- PbOs2O6 (Amm2): r2SCAN calculated energy band gap 0.42 eV